Computed values

PBE run on InGa3O6 (R-3, #148), ordered, space group R-3, 12% unlike pairs finished: energy of formation = -1.7 eV/atom
MACE-MPA-0 (machine-learned potential) run on Ge2STe (Cm, #8), under biaxial strain of -3% in the (100) plane, other dimensions fixed finished: energy relative to the unstrained cell = 14.38 meV/atom, mean in-plane stress, positive in tension = -3.263 GPa
LDA run on Ti2Ni2GeSi (P21/m, #11), biaxially strained by -1% in the (010) plane finished: energy relative to the unstrained cell = 2.568 meV/atom, mean in-plane stress, positive in tension = -3.205 GPa
PBEsol run on Sc3GaN4 (Pmmm, #47) finished: lattice constant a = 3.123 Å, lattice constant b = 4.452 Å, lattice constant c = 6.193 Å, density = 5.025 g/cm³, mean distance to the nearest neighbour = 2.187 Å
PET-OMAD-S (machine-learned potential) run on NaLiAsPN4 (I-4, #82), under uniaxial strain of -1.5% in the [001] direction finished: volume = 11 Å³/atom
PET-OMat-S (machine-learned potential) run on AgCu2Br3 (I-4m2, #119) finished: energy of formation = -0.4 eV/atom
PET-OMat-S (machine-learned potential) run on Y2GeSnO7 (Cm, #8), biaxially strained by -0.75% in the (010) plane finished: energy relative to the unstrained cell = 0.866 meV/atom, mean in-plane stress, positive in tension = -1.198 GPa
LDA run on TeSe3 (P4/mmm, #123), under uniaxial strain of -0.8% in the [001] direction finished: mean Fermi velocity = 13.01 10⁵ m/s, energy relative to the unstrained cell = 0.889 meV/atom, uniaxial stress, positive in tension = -1.230 GPa